DFT results

## baddeleyite-type HfO$_2$, Co at an interstitial site (Co$_{i}$), lowest formation energy configuration for each q
DD-r2SCAN results
remark: the supercell may bias an open shell's anisotropy; not checked against measurements
∂E^f/∂ε$_{biax}$, (001) plane, tensile ε > 0, q = +2, E$_F$ = VBM: -98 meV/%
strain derivative of the defect formation energy under uniaxial tension along [100], charge state +2, Fermi level at the VBM: -13 meV/%

## β-Ga$_2$O$_3$ in C2/m, substitutional Re impurity at the Ga site (ReGa), lowest formation energy configuration for each q
DD-r2SCAN results
remark: the supercell may bias an open shell's anisotropy; not checked against measurements
∂E^f/∂ε$_{biax}$, (001) plane, tensile ε > 0, q = +2, E$_F$ = VBM: -50 meV/%
strain derivative of the defect formation energy under uniaxial tension along [100], charge state +2, Fermi level at the VBM: 13 meV/%

## Ga1 In1 O4 Zn1 in P2/m, substitutional W impurity at the In site paired with a vacancy on the Zn sublattice (WIn–VZn), ordered cations, ground-state configuration in each charge state
r²SCAN results
remark: the supercell may bias an open shell's anisotropy; not checked against measurements
rate of change of formation energy with (001) in-plane biaxial tensile strain at charge 0: -1 meV/%
slope of defect formation energy vs. axial tensile strain, uniaxial stress in the [100] direction, q = 0: -37 meV/%

## low quartz (SiO$_2$), substitutional C impurity at the Si site paired with a substitutional F impurity at the O site (CSi–FO), lowest formation energy configuration for each q
HSE results
remark: the supercell may bias an open shell's anisotropy; not checked against measurements
rate of change of formation energy with (001) in-plane biaxial tensile strain at charge 0: -1 meV/%
strain derivative of the defect formation energy for uniaxial stress along [100] (tensile strain positive), charge state 0, minimum over defect orientations: -22 meV/%
highest slope of formation energy vs. tensile strain among defect orientations, uniaxial stress along [100], charge 0: 23 meV/%

## α-Al$_2$O$_3$ in R-3c, substitutional Na impurity at the Al site (NaAl), lowest formation energy configuration for each q
HSE results
remark: the supercell may bias an open shell's anisotropy; not checked against measurements
rate of change of formation energy with (001) in-plane biaxial tensile strain at charge 0: -213 meV/%
strain derivative of the defect formation energy for uniaxial stress along [100] (tensile strain positive), charge state 0, minimum over defect orientations: -93 meV/%
highest slope of formation energy vs. tensile strain among defect orientations, uniaxial stress along [100], charge 0: -45 meV/%

## beta-Si$_3$N$_4$, C at an interstitial site (C$_{i}$), lowest formation energy configuration for each q
DD-r2SCAN results
remark: the supercell may bias an open shell's anisotropy; not checked against measurements
rate of change of formation energy with (001) in-plane biaxial tensile strain at charge 0: -134 meV/%
strain derivative of the defect formation energy for uniaxial stress along [100] (tensile strain positive), charge state 0, minimum over defect orientations: -98 meV/%
highest slope of formation energy vs. tensile strain among defect orientations, uniaxial stress along [100], charge 0: 23 meV/%

## bixbyite In2O3 in Ia-3, Si on In's site next to a vacancy of O, in its lowest form at each charge
HSE results
remark: not checked against measurements
lowest (most negative or least positive) strain derivative of the formation energy among defect orientations, (001) biaxial tension, charge state +3, Fermi level at the valence band maximum: -1 meV/%
maximum dE_f/dε over defect orientations for biaxial tensile strain in the (001) plane, q = +3, E$_F$ at the VBM: 61 meV/%
minimum ∂E$_{form}$/∂ε over orientations, uniaxial tension along [110] with lateral relaxation, charge state +3, Fermi level at E$_v$: -58 meV/%
max. dE_f/dε over orientations (uniaxial stress ∥ [110], tensile ε > 0, q = +3, E$_F$ = E$_{VBM}$): 87 meV/%